DFT results

Crystal	Case	Functional	Remark	H binding energy, E_F at the valence band top of GaN, reference interstitial H 5.1 Å into GaN, positive when bound [eV]	Binding energy of H (positive for bound) referenced to the H interstitial 5.1 Å deep in GaN, E_F at midgap of GaN [eV]
V_N–H pair near the Al2O3/GaN(0001) heterointerface	6.2 Å into the GaN from interface 2, the N face, (000-1), of GaN against Al2O3	DFT-r2SCAN	one site in one model; the passivant doesn't stay bonded at the defect; not checked against measurements	0.67	0.67